{"formula": "YPtSb(110)/CuGaS2(101) heterojunction", "xc": "r²SCAN+rVV10 with HSE06 band edges", "valence band offset ΔE_v (positive if lower in CuGaS2) [eV]": 1.34, "conduction band offset ΔE_c (positive if lower in CuGaS2) [eV]": -0.199}
{"formula": "Li2CN2(101)/TiO2(100) (P4_2/mnm) heterojunction, lattice match 2", "xc": "r²SCAN+rVV10 with HSE06 band edges", "valence band offset ΔE_v (positive if lower in TiO2) [eV]": 1.52, "conduction band offset ΔE_c (positive if lower in TiO2) [eV]": 3.07}
{"formula": "Fm-3m BaS(100) on P42/nmc ZrO2(001)", "xc": "r²SCAN+rVV10 with HSE06 band edges", "valence band offset ΔE_v (positive if lower in ZrO2) [eV]": 2.75, "conduction band offset ΔE_c (positive if lower in ZrO2) [eV]": 0.121}
{"formula": "SiC(110) (F-43m)/Ca2Ta2O7(110) heterojunction", "xc": "r²SCAN+rVV10 with HSE06 band edges", "valence band offset ΔE_v (positive if lower in Ca2Ta2O7) [eV]": 1.03, "conduction band offset ΔE_c (positive if lower in Ca2Ta2O7) [eV]": -0.463}
{"formula": "F-43m BP(100) on R-3m NaScO2(10-14)", "xc": "r²SCAN+rVV10 with HSE06 band edges", "valence band offset ΔE_v (positive if lower in NaScO2) [eV]": 2.88, "conduction band offset ΔE_c (positive if lower in NaScO2) [eV]": -0.956}
{"formula": "BaZnO2(10-12)/LiAlSi(110) heterojunction, lattice match 2", "xc": "r²SCAN+rVV10 with HSE06 band edges", "valence band offset ΔE_v (positive if lower in LiAlSi) [eV]": -3.10, "conduction band offset ΔE_c (positive if lower in LiAlSi) [eV]": 0.417}
{"formula": "CdZnTe2(100) [zincblende (110)]/LaYO3(001) heterojunction", "xc": "r²SCAN+rVV10 with HSE06 band edges", "valence band offset ΔE_v (positive if lower in LaYO3) [eV]": 1.96, "conduction band offset ΔE_c (positive if lower in LaYO3) [eV]": -2.87}
{"formula": "tetragonal PbTiO3(100)/BaZrO3(110) heterojunction", "xc": "r²SCAN+rVV10 with HSE06 band edges", "valence band offset ΔE_v (positive if lower in BaZrO3) [eV]": 0.652, "conduction band offset ΔE_c (positive if lower in BaZrO3) [eV]": -1.17}
{"formula": "Fd-3m Gd2Ti2O7(100) on Ia-3 Lu2O3(100)", "xc": "r²SCAN+rVV10 with HSE06 band edges", "remark": "4f levels left out", "valence band offset ΔE_v (positive if lower in Lu2O3) [eV]": 0.477, "conduction band offset ΔE_c (positive if lower in Lu2O3) [eV]": -0.748}
{"formula": "InP(110)/PbZrO3(100) heterojunction, lattice match 2", "xc": "r²SCAN+rVV10 with HSE06 band edges", "valence band offset ΔE_v (positive if lower in PbZrO3) [eV]": 0.677, "conduction band offset ΔE_c (positive if lower in PbZrO3) [eV]": -1.47}
{"formula": "SiC(110) (F-43m)/CrN(100) heterojunction", "xc": "r²SCAN+rVV10 with HSE06 band edges", "valence band offset ΔE_v (positive if lower in CrN) [eV]": 0.232, "conduction band offset ΔE_c (positive if lower in CrN) [eV]": 0.837}
{"formula": "InGaP2(001) [zincblende (100)]/AgAuF4(100) heterojunction", "xc": "r²SCAN+rVV10 with HSE06 band edges", "valence band offset ΔE_v (positive if lower in AgAuF4) [eV]": 1.59, "conduction band offset ΔE_c (positive if lower in AgAuF4) [eV]": 1.07}
{"formula": "I-43d Sc4C3(100) on I222 Ag2BaSnSe4(001)", "xc": "r²SCAN+rVV10 with HSE06 band edges", "valence band offset ΔE_v (positive if lower in Ag2BaSnSe4) [eV]": 1.02, "conduction band offset ΔE_c (positive if lower in Ag2BaSnSe4) [eV]": 1.11}
{"formula": "ZnV2O6(10-1)/LiCl(100) heterojunction", "xc": "r²SCAN+rVV10 with HSE06 band edges", "valence band offset ΔE_v (positive if lower in LiCl) [eV]": -0.0125, "conduction band offset ΔE_c (positive if lower in LiCl) [eV]": -4.32}
{"formula": "orthorhombic BaTiO3(010)/CuGaSe2(110) heterojunction", "xc": "r²SCAN+rVV10 with HSE06 band edges", "valence band offset ΔE_v (positive if lower in CuGaSe2) [eV]": -2.95, "conduction band offset ΔE_c (positive if lower in CuGaSe2) [eV]": -0.797}
{"formula": "GaAs(110)/ZnF2(100) heterojunction", "xc": "r²SCAN+rVV10 with HSE06 band edges", "valence band offset ΔE_v (positive if lower in ZnF2) [eV]": 4.31, "conduction band offset ΔE_c (positive if lower in ZnF2) [eV]": -0.540}